Simulation summary

- MgVSiO$_4$ (space group Imma, orthorhombic): HSE06 calculated E$_{gap}$ 3.9 eV
- SrCaSi (space group P$\bar{6}$2m, hexagonal): LAK formation energy -0.4 eV atom⁻¹
- Sr$_2$FeCrO$_5$ (space group Ima2, orthorhombic): r²SCAN+U calculated E$_g$ (direct) 1.77 eV
- SrMo2SnAs6 (space group P-1): r2SCAN atomic volume 21 Å³/atom
- Cs$_2$MgTe$_2$ (space group P4$_2$/mcm, tetragonal): r²SCAN+rVV10 formation energy -1.3 eV atom⁻¹
- BaYO(BO3) (space group #62): r2SCAN calculated E$_{gap}$ 4.5 eV
- WSe$_5$ (space group P$\bar{1}$, triclinic): r²SCAN+rVV10 crystallographic density D$_x$ 6.55 g/cc, formation energy with respect to competing phases 30 meV/atom, cohesive energy 3.93 eV atom⁻¹
- Sc$_3$Sn (space group P6$_3$/mmc, hexagonal): the RPA on formation and cohesion (on r²SCAN's orbitals) (remark: from white Sn) RPA-calculated E$_{form}$ -0.44 eV atom⁻¹
- Ti$_3$VFe$_4$Co$_4$Si$_4$ (space group Fm$\bar{3}$m, cubic): r2SCAN calculated E$_{gap}$ 0.0 eV
- Sr$_5$CoP$_4$ (space group C2/m, monoclinic): r2SCAN largest local moment 1.97 μB, spontaneous magnetization 0.00 T, magnetic energy difference ΔE = E$_{other}$ − E$_{FM}$ (lowest-energy other order) -18 meV per magnetic atom
- Mg$_3$SbP (space group P6$_3$cm, hexagonal): r²SCAN+rVV10 crystallographic density D$_x$ 2.97 g/cc, formation energy with respect to competing phases 19 meV/atom, cohesive energy 2.99 eV atom⁻¹
- TlGaTe2 (space group P21/c), no spin: r²SCAN+rVV10 crystallographic density D$_x$ 6.90 g/cc, cohesive energy 3.00 eV atom⁻¹
- NbRuIn$_2$Sn$_3$ (space group Cm, monoclinic): r2SCAN net magnetization 0.0 μ_B/atom
- ScZr$_3$N$_5$ (space group Pbam, orthorhombic): r2SCAN atomic volume 12 Å³/atom
- V$_2$MoO$_7$ (space group P2$_1$/c, monoclinic): r²SCAN+U+rVV10 atomic volume 11 Å³/atom
- GaPa4Se3 (space group Pm-3m): r2SCAN net magnetization 0.2 μ_B/atom